Computed values

(11-20) rhombohedral CuInO3 surface (#160), 5.1 Å film
functional: r²SCAN+D4
ionisation energy: 5.89 eV

Ti2Pd2Ag (P4/mbm), (100) surface, 7.4 Å film
functional: r²SCAN
work function: 4.01 eV

orthorhombic Y2PdAu3Ga4 (#21), tin on the gallium site (site 2 of 3), 1 in 12
functional: PBEsol
mean density of states in a window of roughly ±0.4 eV centred on EF: 0.483 states/eV per atom

hexagonal Co3Si (#194), gallium on the silicon site, 1 in 6
functional: r²SCAN-L
mean density of states in a window of roughly ±0.4 eV centred on EF: 1.196 states/eV per atom
spin polarization ratio near the Fermi energy: -63.02 %
net magnetic moment of the simulation cell (spin only): 20.8 μ_B
largest on-site spin moment: 1.244 μ_B